Simulation summary

crystal; symmetry; system; theory; remark; result
Si dangling bond (backed by two Ge and one O) with added Br near the interface of HfO2/SiO2 on Si0.75Ge0.25(001) strained to Si; -; d = 0.4 Å from interface 4 into Si0.75Ge0.25, lower Si0.75Ge0.25(001)/SiO2 interface; HSE06; "one site in one model; the site was built around H, so may be tight; a lower structure may be missing; not checked against measurements"; "passivation reaction energy Er (products minus reactants) using Br2 molecules as the reference, with the Fermi level halfway between the Si0.75Ge0.25 band edges -2.53 eV; passivation reaction energy (negative if exothermic) from HBr, releasing 1/2 H2 (Fermi level at mid-gap of Si0.75Ge0.25) -1.99 eV"
bare tungsten(110); -; "reaction HfCp(NMe2)3 → C11H22HfN3* + H* (by C-H scission; HfCp(NMe2)3 = (cyclopentadienyl)tris(dimethylamido)hafnium) at a full inhibitor layer of methanesulfonic acid (bound by MeSO3H → CH3SO3* + ½ H2; 6.1 per nm²), 1.48 nm² periodic slab, gas held at 10 Pa"; transition-state theory on optB88-vdW//r²SCAN+rVV10; "not checked against measurements; a product has no bond to the surface, and might desorb; an inhibitor lifts off the surface, over an unknown barrier; an unconfirmed saddle; includes a rearrangement of the surface; the inhibitors move aside, over an unknown barrier; with estimated vibrations"; log10 of the rate constant of the reverse reaction in s⁻¹ at 250 °C 5.5
diamond cubic Si; Fd-3m, #227; Al–Au defect pair (Al_Si–Au_Si), charge -1, spin 1/2, about Cs symmetry, nucleus: Si with 4 Si at 2.36 Å, 3.82 Å from the atom with the most spin, mean of 2 alike; DD-PBE0 on HSE06 geometries; the isotropic part lacks core polarization; "Si-29 contact hyperfine constant -22.0 MHz; b(²⁹Si) (A∥ = a + 2b) -4.09 MHz"
gas-phase dissociative electron attachment e⁻ + Mg(NH2)(OtBu) → Mg(NH2)⁻ + OtBu; -; -; ωB97M-V//ωB97X-D3(BJ); not checked against measurements; 0 K thermochemical threshold energy 3.16 eV
surface-bound Al(CH3CH(CH2)CH3)2(acac) on RhAl(110) terminated by both aluminum and rhodium atoms; -; acac: acetylacetonate; rev-vdW-DF2; -; "vibrational zero-point energy change accompanying adsorption -0.07 eV; net QTAIM charge on the adsorbate -1.18 e; work function change upon adsorption at one adsorbate per 1.77 nm² -0.55 eV; harmonic ν_max of the adsorbate 3031 1/cm"
alpha-quartz SiO2; P3221; interstitial Cu, charge 0, spin 1/2, about C2 symmetry, nucleus: Cu with 2 O at 2.15 to 2.16 Å and 1 Si at 2.33 Å, part of the defect and with the most spin; HSE06; "transition-metal guests' couplings missed their lab check; this charge is never the stable one; the orbital term is left out, and may be large"; anisotropic part (A∥ − A_iso)/2 of the ⁶³Cu hyperfine interaction 26.3 MHz
amorphous In-Ga-Zn oxide (In:Ga:Zn = 2:1:1); -; "O atom (bonded to 2 In and 1 Ga; 2.58 Å from the defect) at interstitial H (charge -1; as H on metal; nearest metals Ga at 1.8 Å, In at 2.1 Å, Zn at 2.6 Å, Zn at 2.7 Å and In at 3.0 Å)"; HSE06 on r²SCAN geometries; "such values missed their lab check; a learned potential made the glass; usually not the lowest form at this charge"; ¹⁷O QCC (C_Q) 4.53 MHz
bare copper(111); -; "RuO4 adsorbed on a full inhibitor layer of 1-hexyne (bound by BuCCH → C6H9* + ½ H2; 6.1 per nm²), in-plane cell area 1.48 nm²"; r²SCAN+rVV10; "not checked against measurements; it binds more strongly between the inhibitors; the adsorbed precursor is ionized, so this holds only at about one per cell"; adsorption energy of the intact molecule, negative when bound -1.09 eV
Al-doped m-ZrO2 (P21/c), 6.25 cat% Al, with 1.56% compensating O vacancies; -; epitaxially strained to the (111) plane of the polar phase at +3% biaxial strain, in its own lowest-energy orientation, single Zr30Al2O63 SQS; r²SCAN+rVV10; not checked against measurements; "smallest pseudocubic lattice constant 5.002 Å; intermediate pseudocubic lattice constant 5.155 Å; long-axis lattice parameter of the pseudocubic cell 5.315 Å"
Ta(CH3)Cl2 adspecies on the Si termination of TaSi2(10-12); -; -; rev-vdW-DF2; the surface itself rearranges; "net QTAIM charge on the adsorbate -0.17 e; work function change upon adsorption at one adsorbate per 1.53 nm² 0.07 eV; harmonic ν_max of the adsorbate 3016 1/cm"
anatase polymorph of TiO2 with 1 Al and 1 P incorporated substitutionally at Ti sites for every 16 formula units; -; relaxed to zero stress, lowest-energy configuration sampled, SG P1, axes as in ideal anatase, a ≤ b; LDA; "not checked against measurements; one mode may be slightly unstable; includes local shifts around the defects"; "polar displacement parallel to a averaged over titanium sites 0.013 Å; mean Ti polar displacement along the b axis 0.007 Å; mean polar off-centring of titanium along the c axis 0.011 Å"
dissociation step *CH3C(CH2)NC(CH2)N → *CH3CCH2 + *CH2C(N)N on the (111) facet of NiSi terminated by both Ni and Si; -; -; optB88-vdW//rev-vdW-DF2; the same calculation in rev-vdW-DF2 missed its lab check; intrinsic activation energy of the surface step, from the adsorbed reactant 1.29 eV